DFT results

HSE06 (relaxed in HSE06) gives an interstitial O2 molecule in amorphous In-Ga-Zn oxide (In:Ga:Zn = 1:1:2) (site bordering a void, geometry at charge 0: spin-triplet O2, both O atoms without metal bonds) (remark: a learned potential made the glass; not checked against measurements, and a related check on crystals missed; one site in one model; includes a lasting rearrangement of the glass) a defect correlation energy U_eff of -0.31 eV.
HISS gives interstitial O in amorphous In-Ga oxide (In:Ga = 1:2) (at a site where it rests at charge 0 as a peroxide ion, with O bonded to Ga at 1.83 Å, In at 2.26 Å, and O bonded to In at 2.14 Å, In at 2.45 Å) (remark: a learned potential made the glass; not checked against measurements, and a related check on crystals missed; a single hole may be bound too weakly; one site in one model; includes a lasting rearrangement of the glass) a defect correlation energy U_eff of -0.85 eV.
TASK predicts that an O vacancy near the SiO2/4H-SiC(1-100) interface (site in the amorphous SiO2 film, 2.6 Å off interface 2, CN = 2 (Si)) (remark: one site in one model; the same calculation in HSE06 missed its lab check) has an effective U for charge state +1 of -0.64 eV.
HSE06 (relaxed in HSE06) predicts that N on O's site in amorphous In-Ga-Zn oxide (In:Ga:Zn = 1:2:1) (at an O site originally bonded to Ga at 1.84 Å, Zn at 1.92 Å, In at 2.10 Å) (remark: a learned potential made the glass; not checked against measurements, and a related check on crystals missed; one site in one model; includes a lasting rearrangement of the glass) has a defect correlation energy U_eff of 1.07 eV.